Simulation summary

rSCAN run on In2AsPS4Se4 (C2) (remark: doubtful: it includes the strain energy of another functional's geometry) finished: E_mix (ref. InPS2Se2 and InAsS2Se2, both C2) = 0.790 meV atom⁻¹